Computed values

monoclinic MgNiSi2 in P2_1/m, no. 11 by r²SCAN → average volume per atom 14.7 A^3/atom